At the SevenNet-l3i5 (machine-learned potential) level, InAlSc2N4 (space group Cm) shows a heat of formation of -1.13 eV per atom.
According to PBE, Cu2Ni (space group Fm-3m) has a heat of formation of 0.44 eV per atom.